Formula  Symmetry  Method  Average net Bader charge per Pt atom [e]  Average net Bader charge per Ge atom [e]  Average net Bader charge per Te atom [e]  Average net Bader charge per S atom [e]
PtGe2Te2S2  C2/m  r2SCAN+rVV10  -0.57  0.83  0.22  -0.77